{"formula": "EuTiO3Cl", "sg": "C2/m, #12", "xc": "DFT-r2SCAN", "b-axis electron effective mass [mₑ]": 3.8, "electron effective mass at 15° from the a axis [mₑ]": 8.3, "effective mass of electrons at an angle of 15° to the normal of the ab plane [mₑ]": 23}
{"formula": "rosickyite (S)", "xc": "r²SCAN+rVV10", "average partial charge on sulfur by Bader partitioning [e]": 0.00}
{"formula": "YSc2Ni4Ge4", "sg": "Immm", "xc": "DFT-r2SCAN", "interband contribution to ε_2 at 3 eV": 16, "interband contribution to ε_2 at 5 eV": 9.7}
{"formula": "LaNiB4", "sg": "I4/mmm, #139", "xc": "DFT-r2SCAN", "remark": "metallic, and in good metals electrons carry most of the heat", "bulk/shear modulus ratio": 1.25, "longitudinal elastic wave velocity (v_l) [km s⁻¹]": 7.84, "v_t [km s⁻¹]": 4.88, "mean acoustic wave velocity [km s⁻¹]": 5.38, "Debye temperature (Θ_D) [K]": 722, "amorphous limit of the lattice thermal conductivity [W/m·K]": 2.0}
{"formula": "Cs2AgScCl6", "sg": "Fm-3m", "xc": "r²SCAN+rVV10", "VB1–VB2 splitting [eV]": 0.00}
{"formula": "C14H28N2O6", "sg": "P-1", "xc": "r²SCAN+rVV10 shifted to the HSE06 gap", "long-wavelength index of refraction": 1.58, "electronic contribution to the dielectric constant": 2.48, "n(589 nm)": 1.59, "Δn (long-wavelength limit)": 0.069, "double refraction for 589 nm light": 0.073, "Abbe coefficient": 70}
{"formula": "Ba8Ag2Au3", "sg": "Cmmm, #65", "xc": "DFT-r2SCAN", "interband contribution to ε_2 at 0.5 eV": 69, "interband contribution to ε_2 at 0.75 eV": 31, "interband contribution to ε_2 at 1 eV": 27, "interband contribution to ε_2 at 1.25 eV": 19, "interband contribution to ε_2 at 1.5 eV": 10, "interband contribution to ε_2 at 2 eV": 3.7}
{"formula": "InGaGeF6", "sg": "P3m1, #156", "xc": "r²SCAN+rVV10", "F 2p orbital occupancy per atom": 5.5, "fluorine 2p band centre (filled states only, valence band top at zero) [eV]": -4.90}